Crystal	Space group	System	Functional	Result
PbNi₂Br₆	P3̄1m, no. 162	-	r²SCAN+rVV10+SOC	largest local spin magnetic moment μ_spin 1.527 μ_B; magnitude of the largest atomic orbital magnetic moment 0.069 μ_B
Ag₂Cr₂SnS₆	C2/m, no. 12	C2/m order with 33% unlike pairs	TASK	largest local spin magnetic moment μ_spin 3.374 μ_B